Calculations on Sb2O3 (space group No. 167) with DFT-r2SCAN yield an enthalpy of formation of -1.20 eV per atom. In experiments on Sb4O6 (solid I), the formation enthalpy is -1417.1 kJ/mol, or -1.4687 eV/atom (298 K). With r²SCAN+U, we obtain for PtWO4 (space group No. 84) an average volume per atom of 18.2 Å3/atom. With DFT-HSE06, we obtain for Sr2La2CoFeO8 (space group No. 38) a calculated minimum direct energy gap of 3.87 eV, a density ρ of 6.36 g/cm3 and an energy relative to competing phases of 7 meV atom⁻¹. Calculations on LaGe30MoTe32 (space group No. 160) with r²SCAN+rVV10 yield a B0 of 36 GPa. Calculations on the Hf2Sn(013) surface (space group No. 62) with DFT-r2SCAN yield an E_surf of 1.58 J/m². Calculations on the wolframite-type GaTaO4(010) surface (on: cation) with DFT-r2SCAN yield a H2O adsorption energy (ΔE_ads) at a cationic metal or metalloid center of -0.96 eV, a NH3 adsorption energy (ΔE_ads) at a cationic metal or metalloid center of -1.14 eV and an adsorption energy difference (H2O minus NH3) at a metal or metalloid cation site of 0.18 eV. With DFT-r2SCAN, we obtain for the CsKSr2Mg8Al6Si2N16(102) surface (space group No. 10) (another termination) (remark: may be polar) an E_surf of 1.46 J/m². With DFT-r2SCAN, we obtain for Fe3Te4 (space group Fd-3m) a largest atomic magnetic moment of 3.20 μB, a magnetic polarization J of 0.21 T, an absolute DOS spin polarization at EF of 41 % and a magnetic energy difference ΔE = E_other − EFM (lowest-energy other order) of -198 meV per magnetic atom. With DFT-r2SCAN, we obtain for ZnTaO3 (space group No. 2) a B0 of 161 GPa. With G0W0 from r²SCAN, we obtain for B6O3N4 (space group P63/m) (gap: G0W0) a calculated smallest direct gap from G₀W₀, neglecting the electron–hole interaction of 7.34 eV. With r²SCAN+U, we obtain for Mg4CdV3F16 (space group Imm2) a calculated bandgap energy of 1.96 eV. With DFT-r2SCAN, we obtain for Ni4IrPd3 (space group No. 123) a largest atomic magnetic moment of 0.98 μB, a magnetic polarization J of 0.63 T, an absolute DOS spin polarization at EF of 65 % and a magnetic energy difference ΔE = E_other − EFM (lowest-energy other order) of 34 meV per magnetic atom.